Calculated properties

triclinic Ba<sub>7</sub>W<sub>16</sub>AsO<sub>48</sub> (space group P1, triclinic) was studied in r2SCAN+U, where its density equals 7.05 g/cm³ and its energy above competing phases equals 114 meV/atom.